At the r²SCAN level, KNaNbNdO₅ in P4/nmm shows a conduction-band density-of-states effective mass of 0.88 m_0, a NC (300 K) of 2.1e+19 cm⁻³, a splitting between the lowest and second-lowest conduction bands of 0.37 eV, a hole mass of 1.8 m_0, a valence band DOS mass of 3.3 m_0 and an effective valence band density of states (300 K) of 1.5e+20 cm⁻³.

At the r²SCAN+rVV10 level, BaInLiSb₂ in I-4m2 shows a conduction-band density-of-states effective mass of 0.69 m_0, a NC (300 K) of 1.4e+19 cm⁻³, a splitting between the lowest and second-lowest conduction bands of 0.34 eV, a hole mass of 0.14 m_0, a valence band DOS mass of 0.42 m_0 and an effective valence band density of states (300 K) of 6.7e+18 cm⁻³.

At the r²SCAN+rVV10 level, AgGdI₆Tl₂ in P-3 shows a conduction-band density-of-states effective mass of 11 m_0, a NC (300 K) of 9.7e+20 cm⁻³, an energy distance to the next-lowest conduction band with the same spin orientation of 0.04 eV, a separation between the spin-up and spin-down conduction band minima of 0.46 eV, a hole mass of 0.98 m_0 and a valence band DOS mass of 2.5 m_0.

At the r²SCAN+U level, Li₄MnNi₃O₁₆P₄ in Pm shows a conduction-band density-of-states effective mass of 8.7 m_0, a NC (300 K) of 6.5e+20 cm⁻³, an energy distance to the next-lowest conduction band with the same spin orientation of 0.03 eV, a separation between the spin-up and spin-down conduction band minima of 0.05 eV, a valence band DOS mass of 17 m_0 and an effective valence band density of states (300 K) of 1.7e+21 cm⁻³.

According to r²SCAN+rVV10, scandium(III) telluride (Sc₂Te₃) in R-3c has a conduction-band density-of-states effective mass of 3.2 m_0, a NC (300 K) of 1.5e+20 cm⁻³, a splitting between the lowest and second-lowest conduction bands of 0.00 eV, a hole mass of 0.21 m_0, a valence band DOS mass of 0.23 m_0 and an effective valence band density of states (300 K) of 2.7e+18 cm⁻³.

At the r²SCAN+rVV10 level, In₄S₇Sn in Pc shows a conduction-band density-of-states effective mass of 0.44 m_0, a NC (300 K) of 7.3e+18 cm⁻³, a splitting between the lowest and second-lowest conduction bands of 0.34 eV, a hole mass of 2.2 m_0, a valence band DOS mass of 2.1 m_0 and an effective valence band density of states (300 K) of 7.9e+19 cm⁻³.

According to r²SCAN+rVV10, CaS₂Sr in P4/mmm has a conduction-band density-of-states effective mass of 1.0 m_0, a NC (300 K) of 2.7e+19 cm⁻³, a splitting between the lowest and second-lowest conduction bands of 0.00 eV, a hole mass of 0.89 m_0, a valence band DOS mass of 1.8 m_0 and an effective valence band density of states (300 K) of 6.2e+19 cm⁻³.

At the r²SCAN level, ErLi₄Se₈Y₃ in R-3m shows a conduction-band density-of-states effective mass of 0.91 m_0, a NC (300 K) of 2.2e+19 cm⁻³, a splitting between the lowest and second-lowest conduction bands of 0.01 eV, a hole mass of 0.77 m_0, a valence band DOS mass of 2.1 m_0 and an effective valence band density of states (300 K) of 7.8e+19 cm⁻³.

According to r²SCAN+U, Li2FeO3 in C2 has a conduction-band density-of-states effective mass of 12 m_0, a NC (300 K) of 9.9e+20 cm⁻³, an energy distance to the next-lowest conduction band with the same spin orientation of 0.02 eV, a hole mass of 7.5 m_0, a valence band DOS mass of 14 m_0 and an effective valence band density of states (300 K) of 1.3e+21 cm⁻³.

At the r²SCAN+rVV10 level, C₉H₁₂CuN₂O₇ in P-1 shows a conduction-band density-of-states effective mass of 19 m_0, a NC (300 K) of 2e+21 cm⁻³, an energy distance to the next-lowest conduction band with the same spin orientation of 0.00 eV, a separation between the spin-up and spin-down conduction band minima of 0.57 eV, a valence band DOS mass of 14 m_0 and an effective valence band density of states (300 K) of 1.3e+21 cm⁻³.

According to r²SCAN, Rb2UZrO6 in Fm-3m has a conduction-band density-of-states effective mass of 45 m_0, a NC (300 K) of 7.5e+21 cm⁻³, a splitting between the lowest and second-lowest conduction bands of 0.46 eV, a hole mass of 2.9 m_0, a valence band DOS mass of 25 m_0 and an effective valence band density of states (300 K) of 3.1e+21 cm⁻³.

At the r²SCAN level, BaSiSr in F-43m shows a conduction-band density-of-states effective mass of 3.1 m_0, a NC (300 K) of 1.4e+20 cm⁻³, a splitting between the lowest and second-lowest conduction bands of 1.26 eV, a hole mass of 1.2 m_0, a valence band DOS mass of 5.8 m_0 and an effective valence band density of states (300 K) of 3.5e+20 cm⁻³.

According to r²SCAN+U, KMo2O2(PO4)(P2O7) in C2/c has a conduction-band density-of-states effective mass of 8.2 m_0, a NC (300 K) of 5.9e+20 cm⁻³, an energy distance to the next-lowest conduction band with the same spin orientation of 0.00 eV, a separation between the spin-up and spin-down conduction band minima of 0.44 eV, a hole mass of 4.9 m_0 and a valence band DOS mass of 2.6 m_0.

At the r²SCAN+rVV10 level, Tl2SrMgCl6 in R-3 shows a conduction-band density-of-states effective mass of 1.4 m_0, a NC (300 K) of 4e+19 cm⁻³, a splitting between the lowest and second-lowest conduction bands of 0.19 eV, a hole mass of 2.9 m_0, a valence band DOS mass of 5.9 m_0 and an effective valence band density of states (300 K) of 3.6e+20 cm⁻³.

At the r²SCAN+rVV10 level, Rb3Tm2BiS6 in C2/m shows a conduction-band density-of-states effective mass of 1.2 m_0, a NC (300 K) of 3.4e+19 cm⁻³, a splitting between the lowest and second-lowest conduction bands of 0.39 eV, a hole mass of 1.5 m_0, a valence band DOS mass of 5.8 m_0 and an effective valence band density of states (300 K) of 3.5e+20 cm⁻³.

At the r²SCAN+rVV10 level, C₁₈H₁₆Cl₄N₂O₂ in P-1 shows a conduction-band density-of-states effective mass of 1.5 m_0, a NC (300 K) of 4.7e+19 cm⁻³, a splitting between the lowest and second-lowest conduction bands of 1.54 eV, a hole mass of 2.6 m_0, a valence band DOS mass of 6.2 m_0 and an effective valence band density of states (300 K) of 3.9e+20 cm⁻³.